First-principles data

formula & system & method & remark & segregation energy from a substitutional site in bulk RhAl (negative if bound) [eV] \\
\hline
substitutional W on the Al site at the Σ3 (112)[1$\bar{1}$0] symmetric tilt grain boundary of CsCl-type RhAl & substituting on the most compressed Al site, one solute atom per 0.87 nm² & r²SCAN & not checked against measurements & -0.67 \\